{"compound": "tetragonal Cs3KAu2Br2", "space_group": "P4/mmm", "method": "HSE06", "theoretical band gap [eV]": 0.51}